Calculations on ZnCaSbF (P4/nmm) with PET-OMAD-S (machine-learned potential) yield an elastic tensor component C44 of 21.09 GPa, a Poisson's ratio (Voigt–Reuss–Hill average) of 0.308, a polycrystalline longitudinal sound velocity of 3.917 km s⁻¹, a transverse sound velocity v_t of the polycrystalline aggregate of 2.065 km s⁻¹ and an elastic Debye temperature θ_D of 255.9 K.

With PET-OMAD-S (machine-learned potential), we obtain for InCuAu₂ (P3m1) an elastic tensor component C44 of 33.67 GPa, a Poisson's ratio (Voigt–Reuss–Hill average) of 0.412, a polycrystalline longitudinal sound velocity of 3.251 km s⁻¹, a transverse sound velocity v_t of the polycrystalline aggregate of 1.256 km s⁻¹ and an elastic Debye temperature θ_D of 165.1 K.